Crystal  Case  Method  Remark  Co 2p3/2 core-level binding energy relative to EF (calibrated against one experimental peak) [eV]
bare Co(0001)  surface Co atom (bonded to 9 Co, and to O of the adsorbate; 0.2 Å above the adsorbate-free surface's top heavy atom) beside intact adsorbed BuOH, coverage 1.19 per nm²  PBEsol ΔSCF on r²SCAN+rVV10 geometries  its lab check passed, but had no case like this; its calibration, in a metal, may not carry over; about the mean of a spin-split line  778.21